Calculated properties

Q: What does GGA-PBEsol give for cubic K₂LiGaF₆ (Fm3̄m) (pressurized to 10 GPa)?
A: The volume is 11.0 Å³ per atom.

Q: What does GGA-PBEsol give for monoclinic K₂ZrTiO₆ (Cm)?
A: The volume is 13.2 Å³ per atom.

Task: estimate the r2SCAN+SOC result for tetragonal LuNi₂Ge₂ (I4/mmm) (keeping the UNi₂Ge₂ lattice).
Answer: density of states within about 0.4 eV of the Fermi level 0.621 states/eV per atom

Task: estimate the GGA-PBEsol result for tetragonal BeCdSnGeP₄ (I4̄).
Answer: energy of formation -0.12 eV per atom